- Ti2WC2Si (space group No. 194), Sb_{Si}, 1/8 substitution: HSE06 energy of substitution 0.71 eV